Calculated properties

The (103) surface of Ir5Pt (space group P4/mmm) was studied in r2SCAN meta-GGA, where its work function φ equals 5.58 eV. SrNi4Sn2 (space group I4/mcm) was studied in r2SCAN meta-GGA, where its volumetric mass density equals 7.84 g cm⁻³, its formation energy ΔE_cp relative to the most competing phases equals 18 meV atom⁻¹, its atomisation energy per atom equals 4.11 eV/atom and its density of states at the Fermi level equals 0.66 per eV per atom. An interstitial phosphorus atom in orthorhombic Ca₂Ga₃ (space group #43) was studied in r2SCAN meta-GGA (remark: sensitive to the k-mesh, with the framework broken), where its E_bind (single P interstitial) equals 0.24 eV. Within r2SCAN meta-GGA, orthorhombic SrSc₂S₄ (space group #62) is found to have a volumetric mass density of 3.34 g cm⁻³, a formation energy ΔE_cp relative to the most competing phases of -39 meV atom⁻¹ and an atomisation energy per atom of 5.41 eV/atom. Within r2SCAN+U, triclinic Cu₇Cr₈VO₃₂ (space group #2) is found to have a modulus of elasticity in shear of 37 GPa and a Young's modulus E of 97 GPa. Within r2SCAN+rVV10, hexagonal Nd₃AgSiS₇ (space group #173) (remark: 4f moments left out) is found to have a net magnetization of 0.00 μB per atom. Within r2SCAN meta-GGA, orthorhombic Ti₄Fe₂As₃ (space group #38) (ISPIN = 1) is found to have a heat of formation of -0.65 eV/atom. trigonal K₄Hf₅O₁₂ (space group #164) was studied in G0W0@r2SCAN (with r2SCAN's spin-orbit coupling added), where its minimum vertical band gap from one-shot GW with spin-orbit coupling equals 5.39 eV and its theoretical difference between the direct and fundamental band gaps (G0W0+SOC) equals 0.00 eV. tetragonal Sc₂AuZn (space group #123) was studied in r2SCAN meta-GGA, where its volume equals 18.9 Å3/atom. Within r2SCAN+rVV10, Ti4PbC3 (space group P63/mmc) is found to have a heat of formation of -0.88 eV/atom. tetragonal ZrVGe (space group #139) was studied in r2SCAN meta-GGA, where its modulus of elasticity in shear equals 85 GPa and its Young's modulus E equals 210 GPa. monoclinic Bi₃InTe₆ (space group #8) was studied in r2SCAN+rVV10, where its modulus of elasticity in shear equals 15 GPa and its Young's modulus E equals 39 GPa. Mn2FeGa3 (space group Cmce) was studied in r2SCAN meta-GGA, where its bulk modulus B_0 equals 113 GPa. tetragonal YRh₄Ga₃ (space group #123) was studied in r2SCAN meta-GGA, where its weighted surface energy γ̄ (Wulff shape) equals 1.55 J m⁻², its fraction of the Wulff shape covered by the predominant {hkl} family equals 48 %, its flatness of the equilibrium crystal shape equals 1.031, its elongation of the equilibrium crystal habit equals 1, its ECS sphericity equals 0.95 and its E_form (5 nm NP) equals -0.620 eV/atom. half-Heusler ZrIrAs (space group F-43m) was studied in r2SCAN meta-GGA, where its heat of formation equals -1.07 eV/atom. Within r2SCAN meta-GGA, tetragonal La₄Ru (space group #141) is found to have a modulus of elasticity in shear of 16 GPa and a Young's modulus E of 40 GPa. Within HSE06 hybrid DFT, orthorhombic ordered Mg₀.₅Zn₀.₅Se (space group #31) is found to have a theoretical bandgap of 2.93 eV. tetragonal RuCd₃In₈Sn₄As₁₆ (space group #119) was studied in r2SCAN+rVV10 (remark: the magnetic order is undecided), where its net magnetization equals 0.00 μB per atom. A (010)-oriented surface of orthorhombic perovskite CaIrO₃ was studied in PET-MAD, where its MLIP molecular adsorption energy of H₂O (MLIP-relaxed structures) equals -1.32 eV. Sc4Nb4(TeO4)(PO4)8(SO4)3 (space group P1) was studied in r2SCANh, where its theoretical bandgap equals 3.67 eV. tetragonal Zr₁₆FeSi₇ (space group #97) was studied in r2SCAN meta-GGA, where its modulus of elasticity in shear equals 79 GPa and its Young's modulus E equals 195 GPa. A (111̄)-oriented surface of monoclinic Tl₈Ti₈W₇O₃₄(SO₆)F₈ (space group #5) was studied in r2SCAN meta-GGA, where its surface energy σ equals 0.28 J m⁻². Within HSE06 hybrid DFT, monoclinic MgP₂O₆ (space group #15) is found to have a theoretical minimum vertical gap between the valence and conduction bands of 7.94 eV. A (311̄)-oriented surface of monoclinic Pd₅S₂ (space group #15) was studied in RPBE, where its surface energy σ equals 0.32 J m⁻².